Calculated properties

YHPo (P-6m2), temperature: 300, bands: hse06, doping: 19 by Boltzmann transport at a constant relaxation time (r2SCAN's bands fitted to HSE06's, without spin-orbit coupling) => thermoelectric power from the band structure alone for 10¹⁹ electrons/cm³ at 300 K -221 μV/K, transport effective mass at an electron density of 10¹⁹ cm⁻³ and 300 K 0.26 m_e, Fermi surface complexity factor at an electron concentration of 10¹⁹ cm⁻³ and 300 K 3.0, maximum n-type power factor at 300 K (τ = 10 fs) 39.7 μW/(cm K²), maximum n-type power factor along the best axis at 300 K (τ = 10 fs) 60.1 μW/(cm K²), thermoelectric power factor (PF) anisotropy ratio, best/worst axis, with electron doping optimized for the best axis (T = 300 K) 1.8